{"compound": "Co2Fe6NiY3", "space_group": "R-3m", "method": "r²SCAN", "electronic DOS at the Fermi energy [per eV per atom]": 0.61}
{"compound": "GeSbSc4Se2", "space_group": "P2/m", "method": "r²SCAN", "interband part of Im ε(ω) at a photon energy of 0.5 eV": 1.8, "interband part of Im ε(ω) at a photon energy of 0.75 eV": 3.4, "interband part of Im ε(ω) at a photon energy of 1 eV": 7.2, "interband part of Im ε(ω) at a photon energy of 1.25 eV": 9.7, "interband part of Im ε(ω) at a photon energy of 1.5 eV": 12, "interband part of Im ε(ω) at a photon energy of 2 eV": 13}